Calculated properties

* Cs$_2$CaSnPo$_4$ in #121: r2SCAN+rVV10 calculated density 6.13 g/cm^3, cohesive energy 3.05 eV atom⁻¹
* Hf3Zr3N in R3: DFT-PBEsol calculated density 10.05 g/cm^3, DOS at the Fermi level 0.73 per eV per atom
* LiMg$_3$MnTe$_5$ in #20: DFT-PBE calculated density 3.90 g/cm^3, ΔE vs. competing phases 87 meV/atom, cohesive energy 2.85 eV atom⁻¹, DOS at the Fermi level 0.43 per eV per atom
* YNb$_2$Ir$_3$ in #123: DFT (r2SCAN) calculated density 13.78 g/cm^3, ΔE vs. competing phases 137 meV/atom, cohesive energy 6.95 eV atom⁻¹, DOS at the Fermi level 0.88 per eV per atom
* CsPbBi in #20: DFT (r2SCAN) calculated density 6.87 g/cm^3, ΔE vs. competing phases -50 meV/atom, cohesive energy 2.35 eV atom⁻¹
* CuBeInS$_3$ in #9: DFT (r2SCAN) calculated density 4.21 g/cm^3, ΔE vs. competing phases 36 meV/atom, cohesive energy 3.96 eV atom⁻¹
* TlScSe$_2$ in #166: r2SCAN+rVV10 calculated density 6.58 g/cm^3, ΔE vs. competing phases -45 meV/atom
* MnSbF$_8$ in #15: r2SCAN+U+rVV10 calculated density 4.28 g/cm^3, ΔE vs. competing phases 34 meV/atom
* TiTaO$_4$ in #12: r2SCAN+U calculated density 7.05 g/cm^3, ΔE vs. competing phases 38 meV/atom
* B$_2$H$_6$ in #14: r2SCAN+D4 calculated density 0.64 g/cm^3; vs expt.: B2H6 (phase not stated): density 0.577 g/cm³ (90 K, solid)
* Th2CF2 in P-3m1: r2SCAN+rVV10 calculated density 10.09 g/cm^3, cohesive energy 6.95 eV atom⁻¹, DOS at the Fermi level 0.272 per eV per atom
* KIF$_6$ in #146: DFT (r2SCAN) calculated density 3.51 g/cm^3, ΔE vs. competing phases 14 meV/atom, cohesive energy 2.95 eV atom⁻¹
* FrCsPdBr$_4$ in #12: r2SCAN+rVV10 calculated density 5.09 g/cm^3, ΔE vs. competing phases -1 meV/atom
* Ba$_2$P$_2$S$_6$ in #166: r2SCAN+rVV10 calculated density 3.55 g/cm^3, ΔE vs. competing phases 33 meV/atom, cohesive energy 4.37 eV atom⁻¹
* ThNb$_4$C$_5$ in #12: DFT (r2SCAN) calculated density 8.54 g/cm^3, ΔE vs. competing phases 104 meV/atom, cohesive energy 7.49 eV atom⁻¹, DOS at the Fermi level 0.34 per eV per atom
* Al$_2$CO in #33: DFT (r2SCAN) calculated density 3.06 g/cm^3, ΔE vs. competing phases 81 meV/atom, cohesive energy 5.84 eV atom⁻¹; vs expt.: Al2CO (wurtzite, P63mc): density 3.09 g/cm³ (X-ray density)